First-principles data

Ti3Mo2 [R-3m], +2% biaxial strain in the (0001) plane, other dimensions held | optB88-vdW | density of states within about 0.2 eV of the Fermi energy 1.346 states/eV per atom | strain energy per atom 13.68 meV atom⁻¹ | mean in-plane normal stress in the tension-positive convention 6.681 GPa
Li2In2S3Se [C2] | LDA | ΔH_f -0.98 eV atom⁻¹